the gas-phase reaction [Mg(OH)2]2 → 2 Mg(OH)2 | ωB97M(2)//PBE0-D3(BJ) (remark: not checked against measurements) | dissociation enthalpy at 298 K 287.0 kJ/mol
single molybdenum solute atom on a substitutional site 3.1 Å below the (100) surface of tungsten | RPBE on rescaled rev-vdW-DF2 geometries (remark: the same calculation in rev-vdW-DF2 missed its lab check on pure metals) | substitution energy (Mo taken from solid Mo, W returned to solid W) -0.03 eV | segregation energy (from the like site 4.6 Å deep, negative if this site is favored) 0.02 eV
4H-SiC(1-100)/SiO₂ interface structure, O atom (bonded to 2 Si at 1.64 to 1.65 Å with an angle of 127°; 5.4 Å into the amorphous SiO2 from the interface) in a stack | PBEsol ΔSCF on HSE06 geometries (remark: atoms' shifts narrowly missed their lab check; one small model of the interface) | core-level O 1s binding-energy shift (relative to the mean line inside the amorphous SiO2) -0.05 eV | initial-state part of the O 1s shift (relative to the mean line inside the amorphous SiO2) -0.06 eV | final-state (screening) part of the O 1s shift (relative to the mean line inside the amorphous SiO2) 0.01 eV
O dangling bond (backed by one Si) with added H near the interface of SiO2 on Si(001) (model 3), 5.4 angstroms inside the SiO₂ (amorphous) from interface 1 | DFT-r2SCAN (remark: one site in one model; shallow levels aren't counted; a lower structure may be missing) | stable charge across the gap of Si 0.00 e
a-InGaZnO₄, O atom (bonded to 1 In, 1 Ga and 1 Zn; 2.63 Å from the defect) at an O vacancy holding one H (charge -1; as H on metal; the missing O was bonded to 2 Ga and 1 Zn; nearest metals In at 2.0 Å, In at 2.1 Å, In at 2.4 Å, Ga at 2.8 Å and Ga at 3.5 Å) | DFT-r2SCAN (remark: not checked against measurements; a learned potential made the glass; it may ionize in a larger cell; metals trap two of the electrons, and in HSE06 such forms are almost never as stable as charge +1; without the cell's charged background, about 0.2 eV higher per unit of positive charge; with the core hole its sign may differ) | initial-state O 1s binding-energy shift (relative to its element's mean in the defect-free film) -0.01 eV | initial-state O 1s binding-energy shift (relative to the same atom without the defect) -0.40 eV
an adatom of S on free-standing monolayer SnS (puckered) | r2SCAN+rVV10 (remark: one charge is never the lowest in HSE06 (negative U); an unsure charge correction; such values missed their lab check) | transition level above valence band (+2/+1) -0.23 eV | transition level below conduction band (+2/+1) 2.10 eV | transition level relative to the vacuum level (+2/+1) -5.19 eV
gaseous ReO3⁺, singlet, cation of: rhenium trioxide | ωB97X-D3(BJ) | Re-O distance (center to ligand) 1.667 Å | smallest O-Re-O angle 106 degrees | largest O-Re-O angle 107 degrees
surface reaction cyclo[CH₂CH₂CH₂CH₂CH₂CH₂](ads) → cyclo[CH₂CH₂CH₂CH₂CH₂CH](ads) + H(ads) on Ru(10-11) | harmonic transition-state theory on optB88-vdW//rev-vdW-DF2 (remark: the same calculation in rev-vdW-DF2 missed its lab check on barriers) | log10 of the forward rate constant in s⁻¹ (200 °C) 6.9 | log10 of the forward rate constant in s⁻¹ (300 °C) 7.9 | log10 of the forward rate constant in s⁻¹ (400 °C) 8.6 | log10 of the backward rate constant in s⁻¹ (300 °C, per site at unit coverages) 6.3 | log10 of the reaction probability per collision from the gas (300 °C) -0.4
Si(001)-2×1 surface without adsorbates, band of the symmetric Si-Cl stretch of Cl bonded to Si (mixed with the motion of the slab's own bonds; Si-Si stretch of Si bonded to three Cl and Si; one mode per cell) at the reacting site after the step SiHCl3(g) → SiCl3* + H* (at the two atoms of one dimer (bare Si and bare Si)), cell area 2.4 nm² | r2SCAN+rVV10 (remark: the product may have lower forms; less sure, as it couples to atoms that were held) | harmonic wavenumber 375 cm-1 | harmonic wavenumber with D in place of H 373 cm-1
(101)-oriented α-cristobalite SiO₂ with a single-silanol surface concentration of 4.9 × 10¹⁴ cm⁻², C atom (in C7H20HfN3; bonded to 3 H and N; one of 3 alike) of the adsorbed product of the step O-Hf(NEtMe)3* + MeNH2 → O-Hf(NHMe)(NEtMe)2* + HNEtMe (earlier: Hf(NEtMe)4 binds at O-H and loses NEtMe as HNEtMe), at a coverage of 0.61/nm² | HSE06 ΔSCF on r2SCAN+rVV10 geometries (remark: not checked against measurements; the product may have lower forms) | core-level C 1s binding-energy shift (relative to C bonded to 3 H and N in gaseous MeNH2) -0.75 eV
rock-salt hafnium(III) nitride | DFT-PBEsol (remark: not checked against measurements) | Fermi surface area summed over both spins 47.3 Å⁻² | mean Fermi velocity 11.5 ×10⁵ m/s | density of states at the Fermi level 0.301 states/(eV atom)
In-Ga-Zn oxide (amorphous, 1:1:2 metal atomic ratio), O atom (bonded to 1 Ga and 2 Zn; 2.87 Å from the defect) at interstitial H (charge +1; as a hydroxyl; nearest metals Zn at 2.2 Å, Zn at 2.5 Å, Zn at 2.5 Å, In at 2.7 Å and Zn at 3.1 Å) | DFT-r2SCAN (remark: not checked against measurements; a learned potential made the glass; without the cell's charged background, about 0.2 eV higher per unit of positive charge; with the core hole its sign may differ) | initial-state O 1s binding-energy shift (relative to its element's mean in the defect-free film) -0.59 eV | initial-state O 1s binding-energy shift (relative to the same atom without the defect) 0.09 eV